At the GGA-PBE level, Sr₃HfTi₂O₉ in P4/mmm shows an electron band mass of 0.62 m_e. At the GLLB-SC level, AlBN₂ in P3m1 ((0001) plane strained biaxially by -3%) (remark: doubtful) shows an electron band mass of 1.16 m_e. At the AM05 level, AgLi₃H₈N₄ in I4̄ shows an electron band mass of 0.50 m_e. At the r²SCAN level, FeSbI in Pmn2₁ (remark: doubtful) shows an electron band mass of 1.58 m_e.